Within HSE06 on r2SCAN geometries, an O atom (bonded to 3 In and 1 Zn; 3.98 Å from the defect) at interstitial H (charge +1; as a hydroxyl; nearest metals Zn at 2.5 Å, Ga at 2.6 Å, In at 2.6 Å, Zn at 2.9 Å and In at 3.1 Å) in InGaZnO4 (amorphous, quench rate = 270 K/ps) (remark: such values missed their lab check; a learned potential made the glass) is found to have a C_Q(¹⁷O) of 2.82 MHz.